{"formula": "NH₃-promoted aqueous-phase hydrolysis of the Si-O linkage in the Si(OSiH₃)(OH)₂-OSiH₃ cluster representing SiO₂", "case": "microsolvated by 3 extra waters, 1 mol/L etchant, associative route", "xc": "LC-ωPBE-D3(BJ)/SMD//B3LYP-D4", "remark": "this method missed its lab check", "Gibbs free energy barrier at 25 °C (largest rise from the reactants or any preceding minimum) [kJ/mol]": 69.1, "common logarithm of the transition-state theory (TST) rate per bond per second in 1 molar etchant at 25 °C": 0.7}